Ru(0001) (clean surface), Cl atom (bonded to 3 Ru of the surface; one of 2 alike) of reacted InCl3 (split into ClIn (on Ru) and 2 × Cl (on Ru)), coverage 0.99 per nm² by PBEsol ΔSCF on r2SCAN+rVV10 geometries (remark: not checked against measurements; other products may be lower) → chemical shift of the chlorine 2p3/2 binding energy relative to chlorine bonded to indium in InCl₃ vapour, corrected by adding the work function of the adsorbate-free surface -1.82 eV
7-cation-layer free-standing (110) slab of NaCl-type AlN (Fm-3m), bare by r2SCAN+rVV10 (remark: not checked against measurements) → average cation Bader charge in cation layer 1 from the surface (averaged over both surfaces) 2.29 e, average cation Bader charge in cation layer 2 from the surface (averaged over both surfaces) 2.46 e, average cation Bader charge in cation layer 3 from the surface (averaged over both surfaces) 2.47 e, average cation Bader charge in cation layer 4 from the surface (averaged over both surfaces) 2.47 e
CH₂CO* → CH₂C* + O* step on the Si-terminated IrSi(011) slab (axes b < a < c) by r2SCAN+rVV10//rev-vdW-DF2 (remark: the same calculation in rev-vdW-DF2 missed its lab check) → barrier height from the adsorbed reactant to the transition state 1.56 eV, apparent activation energy relative to the gas-phase reactant -0.90 eV
gas-phase dissociative ionization e⁻ + Ta(vinyl)Cl4 → TaCl4 + C2H3⁺ + 2 e⁻ by B2GP-PLYP-D3(BJ)//ωB97X-D3(BJ) (remark: not checked against measurements) → reaction threshold energy from thermochemistry at 0 K 11.45 eV
4H-SiC(0001), with one H on each top Si atom, after adsorbing 6.1 O per nm², removal of one surface atom as Si(g), 0.98 nm² cell by HSE06//r2SCAN+rVV10 (remark: not checked against measurements; a rebuilt layer, which a real surface needn't reach; an upper bound; on the hexagonally stacked one of this polytype's two terraces; this coverage is unstable against its neighbours, or a lower structure was missed) → energy required for removal at the least strongly held site found, any ligands being taken from the surface 11.19 eV
the gas-phase dissociative electron attachment e⁻ + ScCp3 → ScCp2⁻ + Cp by r2SCAN-D4//ωB97X-D3(BJ) (remark: not checked against measurements; a ground state's spin is unsure) → reaction threshold energy from thermochemistry at 0 K 2.71 eV
bcc-Mo bicrystal, asymmetric Σ23 (5 1̄4 3)/(5̄ 1̄3 6), 40.5°, with O interstitial at the boundary, site ranked 36 of 86 from the most stable by a learned potential, 0.66 solute atoms per nm² by PBEsol + Landauer transport (remark: the same calculation in r2SCAN missed its lab check on pure metals' clean boundaries) → solute-induced increase in specific grain boundary resistance 0.066 fΩ m², area-normalized resistance 0.957 fΩ m², average reflection probability R for electrons incident from the (5 1̄4 3) grain 54.9 %, average reflection probability R for electrons incident from the (5̄ 1̄3 6) grain 54.3 %, ballistic Landauer conductance per unit area 0.5703 ×10¹⁵ S/m²
amorphous ternary oxide containing gallium and zinc in a mole ratio of 2 to 1, O atom (bonded to 2 Ga and 1 Zn at 1.84 to 1.99 Å), defect-free, quenched sample 1 by HSE06 on r2SCAN geometries (remark: such values missed their lab check; a learned potential made the glass) → ¹⁷O quadrupole coupling constant (C_Q) 5.68 MHz
a 3-atom Pt cluster on W(110), lowest form found, unreacted with the surface by DFT-PBEsol (remark: the same calculation in r2SCAN+rVV10 missed its lab check) → cluster binding energy per atom vs. separated adatoms on the surface (positive = bound) 0.13 eV, detachment energy of one atom to an isolated adatom 0.28 eV, energy per atom above the bulk-metal reference -0.80 eV
diffusion of the Sc vacancy along the Σ5 (210)[001] symmetric tilt grain boundary in L12 Al3Sc by DFT-r2SCAN (remark: not checked against measurements) → ΔE_seg (reference: same defect in bulk Al₃Sc, negative = segregation favored) -0.32 eV
alpha-quartz silicon dioxide, Pd-on-Si substitution (Pd_Si), net spin 1 μB at charge -1 and 0 μB at charge -2, in a metastable form at charge -2 by HISS (remark: a lower electronic state was found; other motions may carry the capture; one vibration describes it poorly; a lower state was found; such barriers missed their lab check, and real ones can be far lower) → nonradiative electron capture barrier in the Marcus approximation, charge state -1 before capture 0.69 eV
gas-phase reaction SnH2(AsH3) → SnH2 + AsH3 by r2SCAN-D4//PBE0-D3(BJ) (remark: not checked against measurements) → reaction enthalpy for bond cleavage at 298 K 60.0 kJ mol⁻¹
t-HfO₂ (101) slab in vacuum (P42/nmc, 5 cation layers), indexed on a 3.6 × 3.6 × 5.2 Å cell, with 2 H2O taken up on each face per 45 Å² cell by r2SCAN on r2SCAN+rVV10 geometries (remark: the same calculation in r2SCAN+rVV10 missed its lab check; it may have no barrier to the lower form; only metastable) → surface energy (mean of both faces, relative to the crystal and free H2O at 0 K) 0.25 J/m^2, adsorption energy per H₂O relative to the bare film (negative if favorable) -1.484 eV
polar orthorhombic (Pca21) ZrO2 with Al on 3.12% of the cation sites and F on 1.56% of the anion sites, stress-free, one quasi-random Zr31AlO63F cell, uniform polarization reversal with oxygen crossing the cation planes, through Pbcm by DFT-PBEsol (remark: the same calculation in r2SCAN+rVV10 missed its lab check; real films switch at far lower fields) → intrinsic coercive field for forward switching, from the steepest slope of the energy path 12.5 MV/cm, homogeneous-switching coercive field from the path's steepest slope, backward 12.5 MV/cm
amorphous InGaZnO4 of low density (4.75 g/cm³), In atom (bonded to 6 O at 2.05 to 2.33 Å), defect-free, quenched sample 1 by DFT-r2SCAN (remark: such values missed their lab check, which had only other elements; a learned potential made the glass) → ¹¹⁵In C_Q -241 MHz, asymmetry η_Q of the quadrupole coupling tensor 0.61
NiSi2, (223) surface, fluorite structure, unreconstructed, terrace ending in a whole Si-Ni-Si layer, vicinal to (111), second lowest-energy edge termination in PBEsol at midway chemical potentials, whose least coordinated atom is Si with 5 neighbours, with 1 more Si atom per period than the crystal and its terraces would have by r2SCAN+rVV10 on rescaled PBEsol geometries (remark: not checked against measurements) → surface energy (chemical potentials midway between the pure elements' limits) 1.62 J/m^2